CeCs2O4Sr (P2/m) by HSE06 => theoretical smallest direct gap 3.99 eV, theoretical SOC-corrected band gap 3.85 eV
AlIn5Zr6 (Immm) by r2SCAN => mean Bader effective charge Q_B of Zr 0.86 e, mean Bader effective charge Q_B of In -0.91 e, mean Bader effective charge Q_B of Al -0.64 e
CrZrSbO6 (P42nm) by r2SCAN+U => largest sphere-integrated spin magnetisation 2.46 Bohr magnetons, ΔE (lowest non-altermagnetic order minus lowest altermagnetic order) -1.0 meV per magnetic atom
Br5CLa3 (C2/c) by r2SCAN+rVV10 => C-site V_zz 0.61 ×10²¹ V/m², asymmetry parameter of the electric field gradient at C 0.43
NaRb7Si8 (Pa-3) by r2SCAN => average atomic basin volume of rubidium from Bader analysis 32.6 Å^3, average atomic basin volume of sodium from Bader analysis 10.3 Å^3, average atomic basin volume of silicon from Bader analysis 39.6 Å^3
AuNbPtZn (P4mm) by r2SCAN => density of states at the Fermi energy including spin-orbit interaction 0.50 per eV per atom
CuInO3SSr2 (P4/nmm) by r2SCAN => mean Bader effective charge Q_B of Sr 1.58 e, mean Bader effective charge Q_B of Cu 0.42 e, mean Bader effective charge Q_B of In 1.87 e, mean Bader effective charge Q_B of O -1.43 e, mean Bader effective charge Q_B of S -1.17 e
CoFe(PO4)2 (P1) by r2SCAN+U => K/G 3.58, speed of sound (longitudinal) 7.23 km s⁻¹, shear wave velocity 3.26 km s⁻¹, average sound speed v_avg 3.68 km s⁻¹, θ_Debye 482 K, minimum phonon thermal conductivity 1.5 W/m·K
Cs2MgCl4 (Pnma) by r2SCAN+rVV10 => ∂E_g/∂p 123 meV/GPa, theoretical hydrostatic deformation potential of the gap (dE_g/dlnV) -1.78 eV, theoretical volume deformation potential of the minimum direct band gap -1.84 eV, bulk modulus (K) 14.5 GPa
Rb2NaZn2H5C4O14 (P21/c) by r2SCAN+rVV10 => magnitude of the Na quadrupole coupling constant 4.59 MHz, frequency of the uppermost Na NQR line 2.36 MHz, Zn-site V_zz -2.02 ×10²¹ V/m², asymmetry parameter of the electric field gradient at Zn 0.71, magnitude of the Zn quadrupole coupling constant 5.96 MHz, frequency of the uppermost Zn NQR line 1.66 MHz
FeHf2Ru (P4/mmm) by r2SCAN (remark: metallic, and in good metals electrons carry most of the heat) => K/G 1.88, speed of sound (longitudinal) 4.86 km s⁻¹, shear wave velocity 2.71 km s⁻¹, average sound speed v_avg 3.02 km s⁻¹, θ_Debye 355 K, minimum phonon thermal conductivity 0.89 W/m·K
Ag4AuLa5 (P4/mmm) by r2SCAN => modulus of rigidity (G) 18.5 GPa, Young's modulus 50.2 GPa, ν 0.36, mass per unit volume 7.96 g/cm^3, bulk modulus (K) 57.7 GPa, universal elastic anisotropy index 0.18